First-principles data

Sc2PdSi2, thin (100)-oriented layer, thickness: approx. 13 Å, indexing: ordered cell
functional: rev-vdW-DF2
computed band gap: 0.00 eV

monoclinic Lu4As2SbBi (#10)
functional: PBEsol
computed band gap: 0.00 eV

tetragonal LiCl (#136)
functional: r2SCAN+D4
computed band gap: 6.64 eV
measured: LiCl (Fm-3m): band gap = 9.5 eV (approximate, exciton absorption not clearly separated, optical absorption)

orthorhombic ZrTaN3 (#62), (100) facet, 5.7-Å-thick slab
functional: HSE06
computed band gap: 2.24 eV

hexagonal Y2NiAs2 (#194), (11-20) facet, 8.1-Å-thick slab
functional: HSE03
computed band gap: 0.44 eV

tetragonal MgFeNi2C (#123)
functional: PBEsol
computed band gap: 0.00 eV

HfRu2Si2 (I4/mmm)
functional: r2SCAN-L
computed band gap: 0.00 eV

tetragonal La4In2O (#139), (100) facet, 7.3-Å-thick slab
functional: HSE06
computed band gap: 0.00 eV

monoclinic Nb2RhS6 (#12), free-standing 2D crystal, 2L
functional: r2SCAN+SOC
computed band gap: 0.00 eV

tetragonal Fe4Ge (#87), (110) facet, 4.4-Å-thick slab
functional: HSE12s
computed band gap: 0.00 eV

Ag8In (I4/mmm)
functional: HSEsol
computed band gap: 0.00 eV

monoclinic Pb6Se5 (#12), (010) facet, 6.3-Å-thick slab
functional: HISS
computed band gap: 0.25 eV

GdHg, thin (110)-oriented layer, ca. 13 Å thick, outermost gadolinium exchanged for lanthanum
functional: HSE06
computed band gap: 0.00 eV

trigonal Si5C3 (#156), (11-20) facet, 6.3-Å-thick slab
functional: HSE06
computed band gap: 0.18 eV

orthorhombic InTaO4 (#65), (100) facet, 6.8-Å-thick slab
functional: r2SCAN
computed band gap: 1.89 eV

hexagonal Ca3STe2 (#194), (10-10) facet, 7.3-Å-thick slab
functional: HSE06
remark: doubtful: the cells may differ in a second way, such as a distortion that only some of them made, so their differences needn't come from the stated change
computed band gap: 1.25 eV